Computed values

- orthorhombic AgTiO2 [Pmmn]: r2SCAN+U enthalpy of formation -2.40 eV per atom
- triclinic Cs10MoAs14O3SI2 [P1]: r2SCAN+rVV10 enthalpy of formation -0.99 eV per atom
- orthorhombic Y2CoNi9 [Imm2]: r2SCAN meta-GGA mass per unit volume 7.94 g/cc, atomisation energy per atom 4.82 eV per atom, DOS(EF) 0.778 per eV per atom
- monoclinic NiFeInO4 [Pc]: r2SCAN+U bulk modulus K 169 GPa
- rhombohedral Fe3AsO6 [R-3]: r2SCAN+U enthalpy of formation -1.43 eV per atom
- monoclinic ZnWO3 [C2/m]: r2SCAN+U mass per unit volume 8.31 g/cc
- hexagonal Co3Ni4B3 [P6_3mc]: DFT (PBEsol) mass per unit volume 8.33 g/cc, energy relative to the most stable decomposition products 54 meV atom⁻¹, DOS(EF) 0.55 per eV per atom
- trigonal Gd2MgO4 [P-3m1]: PET-OMat, harmonic, on a structure that the potential relaxed and DFT didn't frequency of the softest zone-centre optic mode with a machine-learning interatomic potential (negative when imaginary) 53 cm⁻¹, MLIP highest zone-center phonon frequency without the non-analytical correction 577 cm⁻¹, lowest phonon frequency at cell-doubling wavevectors from a machine-learning potential (negative if imaginary) 30 cm⁻¹, MLIP minimum phonon frequency ω_min (negative if imaginary, otherwise 0) 0 cm⁻¹, highest phonon frequency from a machine-learned interatomic potential 577 cm⁻¹, MLIP-predicted mean phonon wavenumber 296 cm⁻¹
- monoclinic CuSc2O4 [C2/c]: r2SCAN meta-GGA enthalpy of formation -2.93 eV per atom
- tetragonal Bi2Cd5O8 [I4/mmm]: r2SCAN meta-GGA enthalpy of formation -1.13 eV per atom
- orthorhombic GeO2 [Pnma]: HSE06 hybrid DFT enthalpy of formation -1.66 eV per atom [experimental value: GeO2 (phase not stated): formation enthalpy -537.5 kJ/mol (298 K)]
- monoclinic MgCdSi [Pm]: r2SCAN meta-GGA enthalpy of formation -0.03 eV per atom
- orthorhombic Nb2V4InSn [Pmmn]: r2SCAN meta-GGA largest atomic magnetic moment 1.84 μ_B, μ0M 0.00 T, absolute DOS spin polarization at EF 0.00 %, FM stabilisation energy against the most favourable competing order -149 meV per magnetic atom
- rhombohedral Nb3W3Mn7 [R3m], (01-15) surface: r2SCAN meta-GGA surface energy per unit area 2.66 J/m2
- orthorhombic WMnIr2 [Pmm2]: r2SCAN meta-GGA largest atomic magnetic moment 3.45 μ_B, μ0M 0.00 T, absolute DOS spin polarization at EF 0.00 %, FM stabilisation energy against the most favourable competing order -242 meV per magnetic atom
- cubic BaSrYNbO6 [F-43m], (210) surface: r2SCAN meta-GGA surface energy per unit area 1.24 J/m2